Simulation summary

r2SCAN+rVV10 predicts that the reaction Si-O + H2 → Si-H + H-O of one molecule with one Si-O bond in amorphous-phase ZrSiO4 (at one 1.59 Å bond picked for a low transition state, with the attacked Si bonded to 4 O, and the leaving O to 1 Si and 1 Zr at an angle of 126° to the bond) (remark: this method missed its lab check on reaction energies; a learned potential made the glass; other bonds change too; the search is unsure in glasses with a metal; the attacked bond doesn't fully break) has an energy change on reaction, starting from the free gas and the gas-free glass (negative when favoured) of 1.09 eV.

rev-vdW-DF2 gives the reaction SiBrCl2* → SiCl2* + Br* on Si-terminated ZrSi2(021) (axes c < a < b) (remark: not checked against measurements) a surface reaction energy ΔE, each adsorbate in its own cell of -0.78 eV.

rev-vdW-DF2//r2SCAN+rVV10 predicts that the etch step (*Si)3SiBr + HCl(g) → (*Si)2SiBrCl + *SiH (HCl breaking the Si-Si back bond) on Si(111):H (1 H per top Si) (1.15 nm² cell) (remark: not checked against measurements; other bonds change too; the product probably lies well above its usual form) has a reaction energy from separated reactants to product of 1.24 eV.

RPBE//rev-vdW-DF2 gives the reaction CF2* → CF* + F* on Pt(111) (remark: not checked against measurements) a surface reaction energy ΔE, each adsorbate in its own cell of 0.04 eV.